First-principles data

PET-OMAD-S (machine-learned potential) run on NiAl3 in Pmmm, biaxially strained by -1.6% in the (001) plane (remark: without LO-TO splitting) finished: highest-frequency Γ mode without LO–TO splitting = 388 1/cm
PET-OMAD-S (machine-learned potential) run on InGa3As3Sb in P3m1 (remark: without LO-TO splitting) finished: highest-frequency Γ mode without LO–TO splitting = 249 1/cm
PET-OMat-S (machine-learned potential) run on InGa2Sb3N6 in Amm2 (remark: without LO-TO splitting) finished: highest-frequency Γ mode without LO–TO splitting = 669 1/cm
PET-OMat-S (machine-learned potential) run on Ca2LaPt2PdPb3 in Amm2 (remark: without LO-TO splitting) finished: highest-frequency Γ mode without LO–TO splitting = 175 1/cm
WC run on Sr3Mg4Y in P4/mmm (remark: without LO-TO splitting) finished: highest-frequency Γ mode without LO–TO splitting = 203 1/cm
PET-MAD-S 1.6+D3(BJ) (machine-learned potential) run on B3Al5Sb7As in R3m (remark: without LO-TO splitting) finished: highest-frequency Γ mode without LO–TO splitting = 552 1/cm
PET-OMat-S (machine-learned potential) run on ZrNbTi2Si4 in Pmmm (remark: without LO-TO splitting) finished: highest-frequency Γ mode without LO–TO splitting = 384 1/cm
r²SCAN run on Pt4P2O9 in Pnma (remark: without LO-TO splitting) finished: highest-frequency Γ mode without LO–TO splitting = 1184 1/cm
SOGGA run on Sc3AuIn2 in P4/mmm (remark: without LO-TO splitting) finished: highest-frequency Γ mode without LO–TO splitting = 223 1/cm
MACE-MPA-0 (machine-learned potential) run on Ni5CoPd3Pt in Pmm2 (remark: without LO-TO splitting) finished: highest-frequency Γ mode without LO–TO splitting = 232 1/cm
SevenNet-l3i5 (machine-learned potential) run on Ta6W in C2/m (remark: without LO-TO splitting) finished: highest-frequency Γ mode without LO–TO splitting = 157 1/cm
PET-OMat-S (machine-learned potential) run on Mo3Cr2 in P4/mmm (remark: without LO-TO splitting) finished: highest-frequency Γ mode without LO–TO splitting = 295 1/cm
GGA-PBEsol run on Cs2NiF6 in Fm-3m (remark: without LO-TO splitting) finished: highest-frequency Γ mode without LO–TO splitting = 625 1/cm
GGA-PBEsol run on Ta4Mo2C3 in P3m1 (remark: without LO-TO splitting) finished: highest-frequency Γ mode without LO–TO splitting = 674 1/cm
MACE-MPA-0 (machine-learned potential) run on HfZrSnSe6 in P3m1 (remark: doubtful: it relaxed to a cell whose proportions differ from the given one's by over 8%; without LO-TO splitting) finished: highest-frequency Γ mode without LO–TO splitting = 191 1/cm
MACE-MPA-0 (machine-learned potential) run on Ta3NbW2Ag2 in Pmm2 (remark: doubtful: it relaxed to a cell whose proportions differ from the given one's by over 8%; without LO-TO splitting) finished: highest-frequency Γ mode without LO–TO splitting = 180 1/cm